{"compound": "Mo2OsB2", "space_group": "Pnnm", "system": "r2SCAN structure, axes c < a < b", "method": "HSE06 hybrid DFT", "⟨vF⟩ [×10⁵ m/s]": 4.30}
{"compound": "intermediate in the aqueous cleavage of the Si-N bond of SiCl(OH)2-NHSiH3 (a cluster model of nitride with leftover Cl) by HF with H3O⁺", "system": "3 further explicit waters, etchant at 1 mol/L, its parts already together, associative path; at this point: adduct", "method": "ωB97M-V/SMD//B3LYP-D4", "WBI(Si–N_leaving)": 0.46, "q_IAO(central Si) [e]": 1.80, "IAO partial charge of the leaving nitrogen atom [e]": -0.93, "Wiberg bond order (WBO) of the new silicon–fluorine bond": 0.59}
{"compound": "amorphous SiO2 surface with 4.1 OH groups per nm²", "system": "band of the Si-O stretch of OH bonded to Si (mixed with the bend of OH bonded to Si; the higher in wavenumber of 2 such; one mode per cell) at the reacting site after the step O-H* + SiMe3Cl → O-SiMe3* + HCl, 1.5 nm² supercell", "method": "rev-vdW-DF2", "remark": "such values missed their lab check in r2SCAN+rVV10; one small patch, and a learned potential made the glass; the product may have lower forms", "harmonic frequency ω [cm-1]": 968}
{"compound": "m-HfO2", "system": "N-Si pair (N_i–Si_Hf), charge +1, atom: Si with 3 O at 1.62 to 1.65 Å and 1 N at 1.80 Å, part of the defect", "method": "r2SCAN ΔSCF", "remark": "such values missed their lab check; the frozen core may make Si's shifts 10 to 20% too large", "ΔEB(Si 2p) relative to Si_Hf (q = 0) [eV]": 0.07, "initial-state contribution to the Si 2p core-level shift relative to substitutional Si on the Hf site in charge state 0 [eV]": 0.10, "core-hole screening contribution to the Si 2p binding-energy shift with respect to substitutional Si_Hf with charge 0 [eV]": -0.03}
{"compound": "gaseous CF3CHF", "system": "name: 1,2,2,2-tetrafluoroethyl radical", "method": "ωB97X-D3(BJ)", "Hirshfeld spin population on the CH group": 0.74, "Hirshfeld spin density on the carbon bearing no hydrogen atoms": 0.07}
{"compound": "gas-phase dissociative electron attachment e⁻ + SnMe2 → SnMe⁻ + CH3", "method": "CCSD(T)//ωB97X-D3(BJ)", "remark": "not checked against measurements", "0 K thermochemical limit for the reaction [eV]": 1.44}
{"compound": "dissociation of gaseous B2Cl4⁺ into BCl2BCl and Cl⁺", "system": "parent molecule: diboron tetrachloride", "method": "ωB97M-V//ωB97X-D3(BJ)", "remark": "not checked against measurements", "fragmentation energy at 0 K [eV]": 7.80}
{"compound": "NaCl-type AlN with Sc substituting 16.7% of the cations", "system": "0 GPa, Al40Sc8N48 quasirandom supercell, single configuration", "method": "r2SCAN meta-GGA", "remark": "the same calculation in r2SCAN+rVV10 missed its lab check", "energy referenced to the wurtzite polymorph [meV per formula unit]": 238.3}
{"compound": "GaN", "system": "F on the N site, q = 0", "method": "r2SCAN meta-GGA", "remark": "such values missed their lab check", "initial-state N 1s core-level binding-energy shift relative to the perfect crystal, averaged over 2 atoms 2.6 Å from the defect center [eV]": -0.03, "initial-state chemical shift of the nitrogen 1s binding energy for one atom 2.8 Å from the centre of the defect, referenced to the perfect lattice [eV]": -0.01, "initial-state chemical shift of the nitrogen 1s binding energy for one atom 2.9 Å from the centre of the defect, referenced to the perfect lattice [eV]": 0.10, "initial-state chemical shift of the nitrogen 1s binding energy for one atom 3.0 Å from the centre of the defect, referenced to the perfect lattice [eV]": 0.24, "initial-state chemical shift of the nitrogen 1s binding energy for one atom 3.3 Å from the centre of the defect, referenced to the perfect lattice [eV]": 0.25, "initial-state chemical shift of the nitrogen 1s binding energy for one atom 3.4 Å from the centre of the defect, referenced to the perfect lattice [eV]": 0.32}
{"compound": "HCl-induced Ge-H cleavage in GeH(GeH3)2-H (Ge cluster model, aqueous)", "system": "3 extra explicit H2O, [preassociated etchant] = 1 M, direct route, no adduct", "method": "PBE0-D3(BJ)/SMD//B3LYP-D4", "remark": "this method missed its lab check; the change with temperature is unreliable; ωB97M-V's barriers for Ge and SiGe are far above those from measured etch rates", "lg(k/s⁻¹) per bond from Eyring theory at 80 °C and c(preassociated etchant) = 1 mol/L": -5.1}
{"compound": "bare α-Al2O3 (0001) substrate", "system": "Hf atom (in Cl2Hf; bonded to 2 Cl, and to 4 O of the surface) of the adsorbed product of the step HfCl3* → HfCl2* + Cl* (earlier: HfCl4 dissociates at its bond to Cl), surface concentration Γ = 0.73 nm⁻²", "method": "HSE06 ΔSCF on r2SCAN+rVV10 geometries", "remark": "its lab check passed, but had no case like this; its calibration, in a metal, may not carry over; the product may have lower forms; less sure for a transition metal in a compound", "binding energy Eb of the hafnium 4f7/2 level with respect to the vacuum level of the surface without adsorbates (calibrated to one measured line) [eV]": 22.54}
{"compound": "Ru(0001) (clean surface)", "system": "reaction Ru(dmbd)(CO)3 → Ru(dmbd)(CO)2* + CO* (Ru(dmbd)(CO)3 = tricarbonyl(2,3-dimethylbutadiene)ruthenium) at a full inhibitor layer of acetylacetone (enol) (bound by Hacac → C5H7O2* + ½ H2; 2.5 per nm²), 1.57 nm² surface unit cell", "method": "rev-vdW-DF2//r2SCAN+rVV10", "remark": "not checked against measurements; the inhibitors move aside, over an unknown barrier; the top may be a constrained point on the way into the layer", "transition-state energy relative to the separated reactants [eV]": 1.23}
{"compound": "unsupported (101) nanosheet comprising 6 cationic layers of t-ZrO2 (P42/nmc)", "system": "indexed with a = 3.6 Å, b = 3.6 Å, c = 5.2 Å, no adsorbates, Gd-doped in the second cation layer, 2 Gd on Zr sites and 1 O vacancy per 45 Å² cell", "method": "one-shot HSE06 on r2SCAN+rVV10 orbitals and geometries", "remark": "not checked against measurements", "doping reaction energy (reactant: bixbyite Gd2O3, by-product: monoclinic ZrO2) [eV per Gd]": -0.655}
{"compound": "gas-phase silylation Pt(MeCp)(CH3)3 + SiH4 → Pt(MeCp)(SiH3)(CH3)2 + CH4", "method": "PBE0-D3(BJ)//ωB97X-D3(BJ)", "remark": "not checked against measurements", "ΔHr(T = 298 K) [kJ/mol]": -126.5}
{"compound": "electron-impact fragmentation of CF3CO gas into the cation CF2CO⁺ and the atomic anion F⁻", "system": "parent molecule: trifluoroacetyl radical", "method": "ωB97M-V//ωB97X-D3(BJ)", "remark": "not checked against measurements", "0 K thermochemical limit for the reaction [eV]": 9.79}
{"compound": "free-standing (0001) film of 9 cation layers cut from layered hexagonal (P63/mmc) AlN", "system": "clean slab, indexed to a 3.3 × 3.3 × 4.1 Å bulk cell", "method": "one-shot HSE06 on r2SCAN+rVV10 orbitals and geometries", "remark": "this method missed its lab check; the k-mesh can miss a band edge", "ionization energy from the bulk VBM averaged over both surfaces [eV]": 5.60}
{"compound": "a free-standing (100) film of 8 cation layers cut from anatase (I41/amd) TiO2", "system": "at +2% biaxial strain, bare", "method": "r2SCAN+rVV10", "remark": "not checked against measurements", "mean QTAIM charge of the cations in cation plane 1 from the surface (top and bottom averaged) [e]": 2.28, "mean QTAIM charge of the cations in cation plane 2 from the surface (top and bottom averaged) [e]": 2.33, "mean QTAIM charge of the cations in cation plane 3 from the surface (top and bottom averaged) [e]": 2.36, "mean QTAIM charge of the cations in cation plane 4 from the surface (top and bottom averaged) [e]": 2.36}
{"compound": "initially bare NiO(100), after replacing 2.9 O per nm² by 2 Cl each", "system": "surface unit cell of 1.38 nm²", "method": "r2SCAN+rVV10", "remark": "a rebuilt layer, which a real surface needn't reach", "ΔE_vac vs. the unmodified surface (referenced to the potential deep in the slab) [eV]": 1.59}
{"compound": "InGaZnO4 in the amorphous state", "system": "Zn atom (bonded to 4 O; 2.79 Å from the defect) at interstitial H (charge -1; as H on metal; nearest metals Ga at 1.7 Å, Zn at 1.7 Å, Zn at 2.8 Å, Ga at 3.1 Å and Zn at 3.2 Å)", "method": "HSE06 on r2SCAN geometries", "remark": "such values missed their lab check; a learned potential made the glass; usually not the lowest form at this charge", "⁶⁷Zn quadrupolar coupling constant C_Q [MHz]": -22.5}
{"compound": "free pair of neutral sodium and cadmium atoms", "system": "ΔE = E_pair − ΣE_atom, lowest electronic state identified", "method": "scalar-relativistic Hartree-Fock", "remark": "not checked against measurements", "interatomic potential energy U(r) at r = 3 Å [eV]": 0.208}
{"compound": "beta-Si3N4", "system": "H-C pair (H_i–C_N), lowest-energy configuration for each charge state", "method": "HSE06 hybrid DFT", "remark": "the pair may not be bound; not checked against measurements", "lowest principal value of the defect elastic dipole, q = +2, Fermi energy at the valence-band maximum (expansion positive) [eV]": -10.0, "intermediate principal double-force moment of the defect (elastic dipole, positive = expansive), charge +2, Fermi level at the top of the valence band [eV]": 14.0, "elastic dipole tensor, max. principal value (q = +2, EF at VBM, > 0 for expansion) [eV]": 14.0}
{"compound": "bare Ir(111) slab", "system": "Si atom (in Cl2Si; bonded to 2 Cl, and to 3 Ir of the surface) of reacted SiHCl3 (split into Cl2Si (on Ir), H (on Ir) and Cl (on Ir)), surface concentration Γ = 0.98 nm⁻²", "method": "r2SCAN ΔSCF on r2SCAN+rVV10 geometries", "remark": "its lab check passed, but had no case like this; other products may be lower", "Fermi-referenced Si 2p3/2 XPS binding energy calibrated to a single measured peak [eV]": 100.78}
{"compound": "Lu- and Nb-codoped o-ZrO2 (Pca2₁), Lu at 3.12% and Nb at 3.12% of the cation sublattice", "system": "unstressed, a single quasi-random Zr30LuNbO64 supercell, uniform P reversal in which polar and spacer layers trade places", "method": "r2SCAN+rVV10", "remark": "the band's highest image may be no saddle; another path to the same state is lower", "volume per cation site (TS) [Å^3]": 36.87, "computed energy gap (at the transition state) [eV]": 4.11}
{"compound": "bare Rh(111) slab", "system": "surface Rh atom (bonded to 9 Rh, and to O of the adsorbate; 0.1 Å above the adsorbate-free surface's top heavy atom; one of 2 alike) beside intact adsorbed acetone, surface concentration Γ = 1.01 nm⁻²", "method": "RPBE ΔSCF on r2SCAN+rVV10 geometries", "Fermi-referenced Rh 3d5/2 XPS binding energy calibrated to a single measured peak [eV]": 306.96, "ΔBE(Rh 3d5/2) vs. the substrate peak [eV]": -0.26}